Q: What does PBEsol ΔSCF on r2SCAN+rVV10 geometries give for bare TiN(111), ending in Ti (remark: its lab check passed, but had no case like this; its calibration, in a metal, may not carry over)?
A: The titanium 2p3/2 photoemission binding energy Eb of the bulk interior line, on a Fermi-referenced scale anchored to one measured line is 454.76 eV.